Computed values

Crystal & Space group & Case & Method & Remark & Result \\
\hline
monoclinic HfO2 & P21/c & interstitial hydrogen atom adjacent to a substitutional indium impurity at the hafnium site & HSE06 & - & E_bind for E_F at midgap (isolated defects minus complex) 0.48 eV; E_bind for E_F at the CBM (isolated defects minus complex) -0.13 eV; E_bind for neutral defects (isolated defects minus complex) 5.34 eV \\
α-quartz SiO2 & P3221 & Mg on Si's site next to interstitial Li & HSE06 & the host may rearrange around Mg_Si–Li_i(+2); the host may rearrange around Mg_Si(+1); a lower state of Mg_Si(+1) may be missing & E_bind for (Mg(Si)-Li(i))^{••} formed from Mg(Si)^{•} + Li(i)^{•} (isolated defects minus complex) 0.03 eV \\